{"compound": "isolated slab with 7 metal-atom layers built from bulk ferroelectric Pca21 ZrO2 in the (011) orientation", "system": "bulk P ∥ c, clean slab", "method": "r2SCAN+rVV10", "remark": "this method missed its lab check; it may have no barrier to the lower form; only metastable", "relaxation of the metal-layer spacing d_1,2 compared with the bulk crystal (first layer on the positive side of the polarization) [%]": -24.3, "relaxation of the metal-layer spacing d_2,3 compared with the bulk crystal (first layer on the positive side of the polarization) [%]": 14.1, "relaxation of the metal-layer spacing d_3,4 compared with the bulk crystal (first layer on the positive side of the polarization) [%]": -1.9, "relaxation of the metal-layer spacing d_4,5 compared with the bulk crystal (first layer on the positive side of the polarization) [%]": -1.9, "relaxation of the metal-layer spacing d_5,6 compared with the bulk crystal (first layer on the positive side of the polarization) [%]": 9.1, "relaxation of the metal-layer spacing d_6,7 compared with the bulk crystal (first layer on the positive side of the polarization) [%]": -15.8}
{"compound": "T-phase (P42/nmc) HfO2 (001) film with 6 layers of metal ions and vacuum on both sides", "system": "orientation given for a 3.6 × 3.6 × 5.2 Å bulk cell, each surface carrying 1 adsorbed H2O per 25 Å²", "method": "r2SCAN+rVV10", "remark": "not checked against measurements; the film left that phase as it relaxed, and what it became depends on the search", "percent change in the distance between cation planes 1 and 2 with respect to the bulk (counting inward from each surface and averaging the two) [%]": 1.1, "percent change in the distance between cation planes 2 and 3 with respect to the bulk (counting inward from each surface and averaging the two) [%]": 1.5, "percent change in the distance between cation planes 3 and 4 with respect to the bulk (counting inward from each surface and averaging the two) [%]": 1.3}
{"compound": "T-phase (P42/nmc) Hf0.5Zr0.5O2 (101) film with 5 layers of metal ions and vacuum on both sides", "system": "Miller indices referred to a 3.6 × 3.6 × 5.2 Å cell, alternating Hf and Zr planes, 1 O each replaced by 2 Cl per surface per 45 Å² cell", "method": "r2SCAN+rVV10", "remark": "not checked against measurements", "percent change in the distance between cation planes 1 and 2 with respect to the bulk (counting inward from each surface and averaging the two) [%]": 0.2, "percent change in the distance between cation planes 2 and 3 with respect to the bulk (counting inward from each surface and averaging the two) [%]": 0.0}
{"compound": "free-standing rutile (P42/mnm) TiO2(001) slab with 10 cation layers", "system": "2×2 cell, with 2 × (O replaced by 2 F) on each face per 84 Å² cell", "method": "r2SCAN+rVV10", "remark": "not checked against measurements", "percent change in the distance between cation planes 1 and 2 with respect to the bulk (counting inward from each surface and averaging the two) [%]": -29.2, "percent change in the distance between cation planes 2 and 3 with respect to the bulk (counting inward from each surface and averaging the two) [%]": 26.1, "percent change in the distance between cation planes 3 and 4 with respect to the bulk (counting inward from each surface and averaging the two) [%]": -19.9, "percent change in the distance between cation planes 4 and 5 with respect to the bulk (counting inward from each surface and averaging the two) [%]": 19.4, "percent change in the distance between cation planes 5 and 6 with respect to the bulk (counting inward from each surface and averaging the two) [%]": -17.6}